DFT results

Crystal & Space group & Case & Functional & Remark & Result & observed \\
\hline
monoclinic V$_{5}$Sr$_{5}$Si$_{6}$ & Cm, monoclinic & - & PBEsol & - & calculated band-gap energy 0.00 eV & - \\
orthorhombic ordered Sn$_{0.25}$Si$_{0.25}$Ge$_{0.5}$ & Pmm2, orthorhombic & - & r2SCAN & - & a 4.124 Å; length of lattice vector b 4.137 Å; c-axis length 17.54 Å; density 4.862 g/cm^3; average nearest-neighbor distance 2.504 Å; min. Sn–1NN distance 2.572 Å & - \\
tetragonal CuTa$_{2}$ & P4/mmm, tetragonal & - & PBEsol & - & formation energy per atom 0.69 eV/atom & - \\
tetragonal AlScO$_{3}$ & I4/mcm, tetragonal & - & PBEsol & - & a 5.104 Å; c-axis length 7.165 Å; density 4.267 g/cm^3; average nearest-neighbor distance 1.909 Å; min. Al–1NN distance 1.791 Å; largest Al–ligand distance in the first coordination shell 1.889 Å & AlScO3 (perovskite, Pnma): density = 4.28 g/cm³ \\
rhombohedral CoRu$_{4}$ & R-3m, rhombohedral & +2.4% biaxial strain in the (0001) plane & PBE & - & magnetic moment per atom 0.34 μ_B/atom & - \\
hexagonal K$_{2}$CO$_{3}$ & P6$_{3}$/mmc, hexagonal & - & HSE06@PBE & - & calculated min. direct gap 5.309 eV & - \\
AlPS4 & P-42c & - & PBE+D3(BJ) & without LO-TO splitting & ω$_{max}$(Γ) 583 1/cm & - \\
rhombohedral NbTaLiRbO$_{6}$ & R3, rhombohedral & on the lattice of KLiTaNbO6 & HSE06@PBE & - & calculated band-gap energy 4.55 eV & - \\
14H-SiC & - & +2% biaxial strain in the (0001) plane & GFN1-xTB (tight binding) & - & hole effective mass m$_{h}$* harmonically averaged over directions 0.753 mₑ & unstrained SiC (4H, P63mc): hole mass = 1 m_e (300 K) \\
hexagonal ordered W$_{0.5}$Mo$_{0.5}$Te$_{2}$ & P-6m2, hexagonal & +3% biaxial strain in the (0001) plane, other dimensions held & PBE0@PBE & - & calculated band-gap energy 1.61 eV & - \\
Ta3NbO10 & Amm2 & +1% uniaxial strain along [100] & PBE & - & calculated min. direct gap 2.740 eV & - \\
trigonal Zn$_{2}$MgS$_{2}$Se & P3m1, trigonal & +1.5% biaxial strain in the (0001) plane & vdW-DF-C09 & - & calculated band-gap energy 1.72 eV & - \\